First-principles data

formula; space group; theory; result
Ni2SbSc; P6_3/mmc, hexagonal; DFT-r2SCAN; "optical reflectivity R at 450 nm 40 %; optical reflectivity R at 550 nm 42 %; optical reflectivity R at 633 nm 45 %; optical reflectivity R at 650 nm 48 %"
Y4ZnTe3; Cmmm; r2SCAN+rVV10; "⟨q_Bader⟩(Y) 1.64 e; ⟨q_Bader⟩(Zn) -2.04 e; ⟨q_Bader⟩(Te) -1.50 e"